Sn-doped BaTiO<sub>3</sub> perovskite (1 Sn replacing Ti per 8 f.u.), equilibrium R3m lattice, pseudocubic axes a, b, c from shortest to longest | r²SCAN+rVV10 (remark: this method missed its lab check; the cell is polar, so this may be a frozen ferroelectric's response) | frequency of the soft mode polarized along a 233 1/cm | soft-mode frequency (E ∥ b) 233 1/cm | soft-mode frequency along the c axis 233 1/cm | fraction of the a-axis ionic permittivity due to the soft mode 0.53 | relative weight of the soft mode in the phonon part of the permittivity (E ∥ b) 0.53 | soft-mode share of the c-axis lattice permittivity 0.53
Ba-doped SrZrO<sub>3</sub> perovskite (4 Ba replacing Sr per 8 f.u.), single SQS, fully relaxed, space group Pmm2, pseudocubic a ≤ b ≤ c | DFT-LDA (remark: the same calculation in r2SCAN+rVV10 missed its lab check; its symmetry isn't settled) | frequency of the soft mode polarized along a 22 1/cm | soft-mode frequency (E ∥ b) 69 1/cm | soft-mode frequency along the c axis 65 1/cm | fraction of the a-axis ionic permittivity due to the soft mode 0.47 | relative weight of the soft mode in the phonon part of the permittivity (E ∥ b) 0.17 | soft-mode share of the c-axis lattice permittivity 0.22
perovskite SrZrO3, (111) film at -2% biaxial strain, space group P21/c, pseudocubic axes a ≤ b ≤ c | DFT-LDA (remark: the same calculation in r2SCAN+rVV10 missed its lab check; r2SCAN+rVV10 missed a lab check of how strain shifts anatase's soft mode) | frequency of the soft mode polarized along a 119 1/cm | soft-mode frequency (E ∥ b) 197 1/cm | soft-mode frequency along the c axis 197 1/cm | fraction of the a-axis ionic permittivity due to the soft mode 0.12 | relative weight of the soft mode in the phonon part of the permittivity (E ∥ b) 0.22 | soft-mode share of the c-axis lattice permittivity 0.22
(100)-oriented TiO<sub>2</sub>/HfO<sub>2</sub> superlattice in the rutile structure, 1 and 1 cation planes in turn, stress-free, space group Cmm2, the ideal rutile cell's axes | r²SCAN+rVV10 (remark: this method missed its lab check; the cell is polar, so this may be a frozen ferroelectric's response; undoped rutile TiO2 comes out much too soft) | frequency of the soft mode polarized along a 195 1/cm | soft-mode frequency (E ∥ b) 195 1/cm | soft-mode frequency along the c axis 299 1/cm | fraction of the a-axis ionic permittivity due to the soft mode 0.39 | relative weight of the soft mode in the phonon part of the permittivity (E ∥ b) 0.39 | soft-mode share of the c-axis lattice permittivity 0.95
Y-substituted rutile TiO<sub>2</sub> (8-f.u. supercell, 2 Y_Ti, 1 oxygen vacancy), most stable configuration found, (101)-oriented film pseudomorphic on IrO<sub>2</sub>, P1 symmetry, axes of the ideal rutile cell | DFT-LDA (remark: the same calculation in r2SCAN+rVV10 missed its lab check; the rutile cell is partly reconstructed; the cell is polar, so this may be a frozen ferroelectric's response; r2SCAN+rVV10 missed a lab check of how strain shifts anatase's soft mode; undoped rutile TiO2 comes out much too soft) | frequency of the soft mode polarized along a 92 1/cm | soft-mode frequency (E ∥ b) 92 1/cm | soft-mode frequency along the c axis 92 1/cm | fraction of the a-axis ionic permittivity due to the soft mode 0.10 | relative weight of the soft mode in the phonon part of the permittivity (E ∥ b) 0.08 | soft-mode share of the c-axis lattice permittivity 0.30
rutile-type TiO<sub>2</sub>, (101) film strained 25% of the way to the lattice of WO2, space group P21/c, the ideal rutile cell's axes | DFT-LDA (remark: the same calculation in r2SCAN+rVV10 missed its lab check; its symmetry isn't settled; r2SCAN+rVV10 missed a lab check of how strain shifts anatase's soft mode; undoped rutile TiO2 comes out much too soft) | frequency of the soft mode polarized along a 73 1/cm | soft-mode frequency (E ∥ b) 75 1/cm | soft-mode frequency along the c axis 73 1/cm | fraction of the a-axis ionic permittivity due to the soft mode 0.52 | relative weight of the soft mode in the phonon part of the permittivity (E ∥ b) 0.47 | soft-mode share of the c-axis lattice permittivity 0.87
TiO<sub>2</sub>:Sc (anatase, 3 Sc_Ti and 1 Sc_int in 12 formula units), relaxed to zero stress, lowest-energy configuration sampled, SG P1, axes as in ideal anatase, a ≤ b | DFT-LDA (remark: the same calculation in r2SCAN+rVV10 missed its lab check; the cell is polar, so this may be a frozen ferroelectric's response) | frequency of the soft mode polarized along a 106 1/cm | soft-mode frequency (E ∥ b) 32 1/cm | soft-mode frequency along the c axis 331 1/cm | fraction of the a-axis ionic permittivity due to the soft mode 0.12 | relative weight of the soft mode in the phonon part of the permittivity (E ∥ b) 0.88 | soft-mode share of the c-axis lattice permittivity 0.11
perovskite SrTiO3 with 4 Ba for Sr in 8 formula units, one quasi-random cell, (001) film clamped to the lattice of SrVO3, space group P42mc, pseudocubic axes a ≤ b | GGA-PBEsol (remark: the same calculation in r2SCAN+rVV10 missed its lab check; for one orientation of the dopants; the cell is polar, so this may be a frozen ferroelectric's response; r2SCAN+rVV10 missed a lab check of how strain shifts anatase's soft mode; omits the quantum motion that keeps real SrTiO3 non-polar) | frequency of the soft mode polarized along a 174 1/cm | soft-mode frequency (E ∥ b) 174 1/cm | soft-mode frequency along the c axis 162 1/cm | fraction of the a-axis ionic permittivity due to the soft mode 0.11 | relative weight of the soft mode in the phonon part of the permittivity (E ∥ b) 0.11 | soft-mode share of the c-axis lattice permittivity 0.47
rutile-type TiO<sub>2</sub>, P42/mnm phase, (001) film epitaxially constrained to the IrO<sub>2</sub> lattice, ideal rutile frame with a ≤ b | DFT-LDA (remark: the same calculation in r2SCAN+rVV10 missed its lab check; r2SCAN+rVV10 missed a lab check of how strain shifts anatase's soft mode; undoped rutile TiO2 comes out much too soft) | frequency of the soft mode polarized along a 151 1/cm | soft-mode frequency (E ∥ b) 151 1/cm | soft-mode frequency along the c axis 158 1/cm | fraction of the a-axis ionic permittivity due to the soft mode 0.94 | relative weight of the soft mode in the phonon part of the permittivity (E ∥ b) 0.94 | soft-mode share of the c-axis lattice permittivity 1
TiO<sub>2</sub> (anatase, 8 f.u. cell, 1 Hf in place of Ti), (001) film, -2% epitaxial strain, P-4 phase, ideal anatase axes, a ≤ b | DFT-LDA (remark: the same calculation in r2SCAN+rVV10 missed its lab check; r2SCAN+rVV10 missed a lab check of how strain shifts anatase's soft mode) | frequency of the soft mode polarized along a 255 1/cm | soft-mode frequency (E ∥ b) 255 1/cm | soft-mode frequency along the c axis 302 1/cm | fraction of the a-axis ionic permittivity due to the soft mode 0.51 | relative weight of the soft mode in the phonon part of the permittivity (E ∥ b) 0.51 | soft-mode share of the c-axis lattice permittivity 0.34
perovskite SrTiO<sub>3</sub> with 1 In_Ti and 1 Ta_Ti substitutions in 4 formula units, most stable configuration found, fully relaxed, P1 symmetry, pseudocubic a ≤ b ≤ c | DFT-LDA (remark: the same calculation in r2SCAN+rVV10 missed its lab check; the cell is polar, so this may be a frozen ferroelectric's response; omits the quantum motion that keeps real SrTiO3 non-polar) | frequency of the soft mode polarized along a 91 1/cm | soft-mode frequency (E ∥ b) 41 1/cm | soft-mode frequency along the c axis 75 1/cm | fraction of the a-axis ionic permittivity due to the soft mode 0.19 | relative weight of the soft mode in the phonon part of the permittivity (E ∥ b) 0.22 | soft-mode share of the c-axis lattice permittivity 0.16
anatase polymorph of TiO<sub>2</sub> doped substitutionally with 1 N (for O) and interstitially with 1 H per 16 formula units, stress-free Pm cell, most stable ordering found, in the frame of the ideal anatase cell with a ≤ b | r²SCAN+rVV10 (remark: this method missed its lab check) | frequency of the soft mode polarized along a 242 1/cm | soft-mode frequency (E ∥ b) 245 1/cm | soft-mode frequency along the c axis 337 1/cm | fraction of the a-axis ionic permittivity due to the soft mode 0.16 | relative weight of the soft mode in the phonon part of the permittivity (E ∥ b) 0.64 | soft-mode share of the c-axis lattice permittivity 0.89
SrTiO<sub>3</sub> perovskite with 2 Sc on Ti sites and 1 oxygen vacancy per 8 f.u., most stable configuration found, fully relaxed, P1 symmetry, pseudocubic a ≤ b ≤ c | r²SCAN+rVV10 (remark: this method missed its lab check; the cell is polar, so this may be a frozen ferroelectric's response; omits the quantum motion that keeps real SrTiO3 non-polar) | frequency of the soft mode polarized along a 77 1/cm | soft-mode frequency (E ∥ b) 34 1/cm | soft-mode frequency along the c axis 74 1/cm | fraction of the a-axis ionic permittivity due to the soft mode 0.41 | relative weight of the soft mode in the phonon part of the permittivity (E ∥ b) 0.20 | soft-mode share of the c-axis lattice permittivity 0.29
NdGaO<sub>3</sub> (perovskite), SG Pnma, σ<sub>ij</sub> = 0, pseudocubic a ≤ b ≤ c | DFT-LDA (remark: the same calculation in r2SCAN+rVV10 missed its lab check) | frequency of the soft mode polarized along a 185 1/cm | soft-mode frequency (E ∥ b) 180 1/cm | soft-mode frequency along the c axis 180 1/cm | fraction of the a-axis ionic permittivity due to the soft mode 0.26 | relative weight of the soft mode in the phonon part of the permittivity (E ∥ b) 0.11 | soft-mode share of the c-axis lattice permittivity 0.11
BaTiO<sub>3</sub> (perovskite), coherent (001) layer, biaxial misfit strain u<sub>m</sub> = +2%, Amm2 phase, pseudo-cubic axes ordered a ≤ b | DFT-LDA (remark: the same calculation in r2SCAN+rVV10 missed its lab check; the cell is polar, so this may be a frozen ferroelectric's response; r2SCAN+rVV10 missed a lab check of how strain shifts anatase's soft mode) | frequency of the soft mode polarized along a 160 1/cm | soft-mode frequency (E ∥ b) 160 1/cm | soft-mode frequency along the c axis 159 1/cm | fraction of the a-axis ionic permittivity due to the soft mode 0.22 | relative weight of the soft mode in the phonon part of the permittivity (E ∥ b) 0.21 | soft-mode share of the c-axis lattice permittivity 0.98
rutile cell of 8 TiO<sub>2</sub> formula units in which 1 Y and 1 V occupy Ti sites, most stable configuration found, cell and ions fully relaxed, Cm symmetry, ideal rutile axes (a ≤ b) | GGA-PBEsol (remark: the same calculation in r2SCAN+rVV10 missed its lab check; functionals give different forms of the rutile cell; the cell is polar, so this may be a frozen ferroelectric's response; undoped rutile TiO2 comes out much too soft) | frequency of the soft mode polarized along a 185 1/cm | soft-mode frequency (E ∥ b) 185 1/cm | soft-mode frequency along the c axis 73 1/cm | fraction of the a-axis ionic permittivity due to the soft mode 0.64 | relative weight of the soft mode in the phonon part of the permittivity (E ∥ b) 0.64 | soft-mode share of the c-axis lattice permittivity 0.39